Calculated properties

According to r2SCAN meta-GGA, the (101) surface of Ti3Cu4 (I4/mmm) (ending in Ti over Cu and Ti and, on the other side, ending in Cu over Ti) has an average surface formation energy of 2.33 J m⁻² and a mean tensile surface stress averaged over in-plane directions of 2.0 N/m.